Formula; Space group; System; Functional; Remark; Isotropic hyperfine interaction with the oxygen-17 nucleus [MHz]; ¹⁷O anisotropic HFCC A_aniso (A∥ = A_iso + 2A_aniso) [MHz]
alpha-quartz O2Si; -; Cr(Si), charge -2, spin 2, about C2 symmetry, nucleus: O with 2 Si at 1.60 to 1.63 Å, 3.47 Å from the atom with the most spin, mean of 2 alike; r2SCAN on HSE06 geometries; in a test radical the isotropic part was over 25% off the all-electron value; -0.30; -0.26
monoclinic HfO2; P21/c; La(Hf), charge 0, spin 1/2, about C1 symmetry, nucleus: O with 2 Hf at 2.04 to 2.10 Å, 1 O at 2.10 Å and 1 La at 2.36 Å, with the most spin; r2SCAN on HSE06 geometries; in a test radical the isotropic part was over 25% off the all-electron value; -76.9; -76.7